{"formula": "Mo2VO6", "sg": "P4_2/mnm", "case": "(001) surface plane, 4.2 Å thick layer", "xc": "PBEsol", "remark": "doubtful", "surface energy σ [J/m²]": 1.85}